First-principles data

tetragonal Ru2Si3 (P-4c2), -4.5% uniaxial strain along [001] by DFT-PBEsol → lattice constant a 5.626 Å, lattice constant c 8.447 Å, density 7.114 g/cm³, mean distance to the nearest neighbour 2.310 Å, shortest distance from Ru to its first shell of neighbours 2.287 Å, longest distance from Ru to its first shell of neighbours 3.028 Å [measured: unstrained Ru2Si3 (tetragonal, P-4c2): a = 5.52 Å, density = 6.96 g/cm³ (300 K)]
InS (P63/mmc), 2 GPa by PET-OMat-S+D3(BJ) (machine-learned potential) → elastic constant C44 14.38 GPa
cubic perovskite CaMoO3 by PET-OMat-S (machine-learned potential) (remark: without LO-TO splitting) → highest zone-center phonon 623 cm-1
Bi2FeAlO6 (P4/mmm) by revPBE → density of states within about 0.2 eV of the Fermi level 0.323 states/eV per atom, spin polarisation near the Fermi level -57.20 %